Calculated properties

LAK with a full core hole on r2SCAN geometries predicts that an O atom (neighbours Ga at 1.80 Å (which has 4 O), Zn at 1.94 Å (4 O), Zn at 1.99 Å (4 O)) in amorphous In-Ga-Zn oxide (In:Ga:Zn = 1:3:6) (defect-free, quenched sample 7, 1 eV broadening, energy scale calibrated to ZnO's measured peak) (remark: such values missed their lab check; a learned potential made the glass) has an O K-edge absorption onset at a cross section of 0.25 Mb of 532.08 eV, an O K-edge XAS centroid (528–548 eV) of 538.66 eV, an energy position of peak 1 of 2 in the O K-edge X-ray absorption near-edge structure of 537.2 eV and an O K-edge absorption peak energy (2nd of 2 peaks) of 546.1 eV.
BEEF-vdW on rev-vdW-DF2 geometries gives an ordered monolayer of the amine C12H27N (R-NH2 → RNH2*, R = dodecyl) on bare MgO(100) surface (1-molecule cell, 3.79 molecules/nm²) (remark: this kind of calculation missed its lab check; such changes were mostly too negative) a vacuum level shift ΔE_vac on coating, excluding band bending of -1.32 eV.
r2SCAN ΔSCF on r2SCAN+rVV10 geometries gives a Si atom (bonded to N and 3 C) of intact adsorbed SiMe3(NMe2) on fluorinated monoclinic HfO2(001), with 7.6 bridging F per nm² (coverage 0.95 per nm²) (remark: not checked against measurements; one of several forms of this termination; the surface is metastable, as it has a lower form) a ΔBE(Si 2p3/2) vs. Si bonded to N and 3 C in Me3SiNMe2(g) of 0.47 eV, a ΔEIS(Si 2p3/2) relative to Si bonded to N and 3 C in gaseous (dimethylamino)trimethylsilane of 1.44 eV and a final-state (screening) contribution to the Si 2p3/2 binding-energy shift relative to Si bonded to N and 3 C in gaseous SiMe3(NMe2) of -0.97 eV.
rev-vdW-DF2 gives Zr(CH3)Cp adsorbed on Al-terminated D023-ZrAl3(110) (remark: this method missed its lab check) a formation energy with Zr(s), CH4(g) and H2(g) as reference states of 3.81 eV.
LDA on r2SCAN+rVV10 geometries gives a short-circuited Ir(111)/Hf0.5Zr0.5O2(111)/Ir(111) capacitor with the film in the ferroelectric Pca2_1 phase (6 cation planes thick, ordered alloy, fcc Ir strained to fit the film, abrupt single-domain model, polarization counted from cubic fluorite, with 1/2 O removed and 1/2 F added for each outermost cation at its top interface, at the bottom electrode) (remark: the same calculation in r2SCAN+rVV10 missed its lab check; includes any change in the interface's bonding) a ΔΦB for electrons (P away from electrode − P toward electrode) of -0.15 eV.
LAK with a full core hole on r2SCAN geometries gives an O atom (neighbours In at 2.07 Å (which has 5 O), In at 2.08 Å (5 O), In at 2.17 Å (6 O); 2.62 Å from the defect) at an O vacancy (charge 0; the missing O was bonded to 3 In and 1 Zn; nearest metals In at 2.1 Å, In at 2.1 Å, Zn at 2.6 Å, In at 2.9 Å and Zn at 3.7 Å) in amorphous In-Ga-Zn oxide (In:Ga:Zn = 10:1:1) (remark: such values missed their lab check; a learned potential made the glass) an oxygen K-edge absorption threshold shift ΔE relative to the same atom in the absence of the defect of -0.66 eV and an O K-edge absorption centroid shift relative to the same atom without the defect of -0.09 eV.
DFT-PBEsol predicts that a supported Sb_3 cluster on a single layer of MoSe2 (most stable configuration found, no reaction with the surface) (remark: the same calculation in r2SCAN+rVV10 missed its lab check; a much lower form may have been missed) has an Eb/n relative to isolated adatoms (positive = attractive) of 1.87 eV, an adatom detachment energy (one atom, final state an isolated adatom) of 2.57 eV and an average binding energy per atom of the supported cluster, free-atom reference (positive = bound) of 2.20 eV.
HSE06 on r2SCAN geometries predicts that an O atom (bonded to 4 In at 2.08 to 2.34 Å) in indium gallium oxide (amorphous, 2 In per 1 Ga) (defect-free quenched configuration #5) (remark: such values missed their lab check; a learned potential made the glass; the sign means little, as η is near 1) has an electric quadrupole coupling constant C_Q of the O-17 nucleus of 1.78 MHz.
detailed balance with unit sticking on rev-vdW-DF2 predicts that AlCl adsorbed on the Al/Ru-terminated RuAl(110) surface (remark: this method missed its lab check on binding energies) has a log10(k_des/s⁻¹) at 200 °C of -15.5, a log10(k_des/s⁻¹) at 300 °C of -10.1 and a log10(k_des/s⁻¹) at 400 °C of -6.3.
harmonic transition-state theory on optB88-vdW//rev-vdW-DF2 gives HCOOH* → HCOO* + H* on Cp-precovered Ir(111) (1.9 Cp/nm²) (1.61 nm² of surface per periodic cell) (remark: the same calculation in rev-vdW-DF2 missed its lab check on clean surfaces' barriers; the layer has a lower arrangement that the search missed; any barrier to entering the layer is left out) a log10 of the reactive sticking coefficient at 300 °C, neglecting site blocking by the layer of 0.0.
HSE06 on r2SCAN geometries gives a Zn atom (neighbours O at 1.89, 1.92 and 2.05 Å; nearest metal Ga at 2.87 Å; 2.05 Å from the defect) at an O vacancy with one H 2.5 Å away (charge 0; as H on metal; the missing O was bonded to 1 In, 1 Ga and 2 Zn; the metals nearest to the vacant site are Ga at 1.8 Å, Zn at 2.1 Å, In at 2.4 Å, Zn at 2.5 Å and Ga at 3.3 Å) in amorphous In-Ga-Zn oxide (In:Ga:Zn = 1:1:4) (remark: a learned potential made the glass; this form is never the stable one in HSE06) a spin-up minus spin-down s-electron count in the atomic PAW sphere of 0.015 electrons, a p-projected spin density integrated over the atomic PAW sphere of 0.034 electrons and a d spin density integrated over the atom's PAW sphere of 0.014 electrons.
r2SCAN ΔSCF on r2SCAN+rVV10 geometries predicts that an N atom (bonded to 2 C and Ti) of intact adsorbed Ti(NMe2)4 on bare β-Si3N4 (0001) surface (surface coverage 0.67 nm⁻²) (remark: its lab check passed, but had no case like this; the surface is metastable, as it has a lower form; at best metastable, as a reacted form is lower; less sure, as electrons probably drifted into a level that the hole pulls down) has a N 1s core-level binding energy (CLBE, from the surface's pre-adsorption vacuum level, aligned to one measured peak) of 404.90 eV, a N 1s binding energy shift relative to the substrate peak of 2.26 eV and a final-state term of ΔEB(N 1s) relative to the substrate peak of -0.21 eV.
DFT-r2SCAN predicts that a regular Si–O bond in the interfacial region of HfSiO4 on Si(001) (0.1 Å into the Si from interface 1, the upper (001) face of Si against HfSiO4, total charge 0, reaction: among the atoms of Si-O + H2O, a step that breaks O-H and forms Si-O and O-H) (remark: one path at one site in one model; a more direct path may be much lower; only H's modes are counted; not checked against measurements) has a ZPE correction to the forward barrier (H) of -0.027 eV, a zero-point correction to the forward migration or reaction barrier for ²H of -0.019 eV, a zero-point contribution to the barrier of the back reaction with hydrogen of -0.023 eV, a zero-point energy correction to the reverse barrier for deuterium of -0.016 eV, a reaction ZPE change, products minus reactants, with ¹H of -0.004 eV and a zero-point vibrational energy (ZPVE) correction to the energy of reaction, deuterium case of -0.003 eV.
LAK on r2SCAN geometries gives a Ga atom (bonded to 4 O; 2.11 Å from the defect) at an O vacancy holding one H (charge +1; as H on metal; the missing O was bonded to 3 Ga; nearest metals Ga at 1.8 Å, Ga at 2.1 Å, Ga at 2.9 Å, Ga at 3.1 Å and Ga at 3.7 Å) in gallium zinc oxide (amorphous, 5 Ga per 1 Zn) (remark: such values missed their lab check; a learned potential made the glass; includes a lasting rearrangement of the glass) a gallium-71 quadrupolar coupling C_Q of 31.6 MHz.
PBEsol + non-self-consistent spin-orbit coupling on rescaled r2SCAN geometries predicts that an unsupported 0.65-nm-thick nanosheet with (110) faces, made of Ru2Al3 (space group I4/mmm) (3-layer slab at 300 K, current in the [1-10] direction) (remark: not checked against measurements) has a ballistic conductance per unit width G/W of 5.10 G₀/nm, a Sharvin conductance per unit area of 0.606 ×10¹⁵ S/m², a ballistic G/A as a fraction of the bulk value of 1.19 and an electrical conductivity normalized to the bulk value for the same constant relaxation time of 0.814.
ωB97X-D3(BJ) predicts that the transition state of the gas-phase protolysis MoO2Br2 + CH3C(O)OH → MoO2(CH3C(O)O)Br + HBr (reaction path with spin multiplicity 1) has a Mo-Br distance (breaking bond) of 3.06 angstrom, a Mo-Br Mayer bond order (breaking bond) of 0.32, a H-O distance (breaking bond) of 1.65 angstrom, a H-O Mayer bond order (breaking bond) of 0.11, a r_Mo–O (forming bond) of 1.93 angstrom and a Mayer bond index for the forming Mo-O bond of 0.66.
RPBE-D3(0) on r2SCAN+rVV10 geometries gives one H2O molecule on free-standing monolayer h-BN with a pyrene-shaped 16-atom pore (four fused rings) whose 10 edge atoms are each terminated by one H (faces of the relaxed defect differ, and one is labelled the upper face) (remark: r2SCAN+rVV10 missed its lab check on the few such cases measured) a physisorption energy on the upper side, negative if bound of -0.350 eV.
ωB97X-D3(BJ) predicts that the reactant complex of the gas-phase protolysis Sc(MeCp)3 + CH3OH → Sc(CH3O)(MeCp)2 + MeCpH (singlet; MeCpH: 1-methylcyclopentadiene) has a H–C separation for the bond created by the reaction of 1.95 angstrom and a H-C Mayer bond order (bond formed by the reaction) of 0.15.
r2SCAN+rVV10 predicts that the reaction Si-N + HBr → Si-Br + H-N of one molecule with one Si-N bond in amorphous SiOCN with 11% H (modelled as Si40O40N18C10H14) (at one 1.78 Å bond picked as typical, with the attacked Si bonded to 1 O, 2 N and 1 C, and the leaving N to 3 Si at angles of 109° and 126° to the bond, at the transition state) (remark: the glass is a bond-switching model; the attacked bond doesn't fully break) has an imaginary frequency ωi of the unstable mode in an otherwise rigid glass of 1156 cm-1, a Si–N distance (attacked atom to leaving atom) of 1.87 angstrom, a distance between the attacked Si and the Br of the molecule of 2.95 angstrom, a Br(molecule)–H(transferred) distance of 1.84 angstrom and an internuclear distance r from the migrating H to the leaving-group N of 1.33 angstrom.
DFT-r2SCAN gives an O atom (bonded to 1 In and 2 Ga; to 2 In and 1 Ga without the defect; 3.62 Å from the defect) at an O vacancy with one H 2.2 Å away (charge -1; as H on metal; the missing O was bonded to 2 In and 1 Zn; the metals nearest to the vacant site are In at 1.6 Å, Zn at 1.7 Å, In at 2.4 Å, Ga at 3.3 Å and In at 3.5 Å) in amorphous 3:1:1 indium-gallium-zinc oxide (remark: such values missed their lab check; a learned potential made the glass; it may ionize in a larger cell; metals trap two of the electrons, and in HSE06 such forms are almost never as stable as charge +1) an electric quadrupole coupling constant C_Q of the O-17 nucleus of 3.30 MHz and an electric field gradient asymmetry parameter of 0.58.
DFT-r2SCAN gives a free-standing 1.88 nm thick (112) film of Al3Hf (space group I4/mmm) (D022 structure, 8 atomic layers, 300 K, current along [1-10]) (remark: not checked against measurements) a ballistic conductance per unit width G/W of 7.33 G₀/nm, a Sharvin conductance per unit area of 0.302 ×10¹⁵ S/m², a ballistic G/A as a fraction of the bulk value of 0.650 and an electrical conductivity normalized to the bulk value for the same constant relaxation time of 0.395.
r2SCAN+rVV10 on rescaled rev-vdW-DF2 geometries gives B diffusion toward the bulk at the Cu(110) surface (B areal density 1.8 nm⁻², from the energetically preferred site in the top 2.15 Å to that 2.15–4.3 Å below the surface) (remark: not checked against measurements; a host atom moved far off its site) an overall activation energy (no ZPE) of 1.08 eV.
r2SCAN+rVV10//rev-vdW-DF2 predicts that the reaction H2O* → OH* + H* on Rh(211) precovered with 2.8 CH2CHCH2 per nm² (1.07 nm² cell) (remark: the same calculation in rev-vdW-DF2 missed its lab check on clean surfaces' barriers; any barrier to entering the layer is left out; the slab's lower magnetic state isn't used) has an Ea,app (from the gas-phase reactant) of 0.15 eV.
r2SCAN ΔSCF on r2SCAN+rVV10 geometries gives a C atom (in C2H3O2; bonded to 2 O and C) of the adsorbed product of the step OH* + AcOH → OAc* + H2O on hydroxylated bixbyite In2O3(111), with 3.4 bridging OH per nm² (coverage 0.56 per nm²) (remark: not checked against measurements; the product may have lower forms; less sure, as electrons probably drifted into a level that the hole pulls down) a C 1s CLS vs. the C site with 2 O and one C as bonded neighbors in gas-phase AcOH of -2.26 eV and a core-hole screening contribution to the C 1s binding energy shift with respect to C bound to 2 O and another C in gaseous AcOH of -1.86 eV.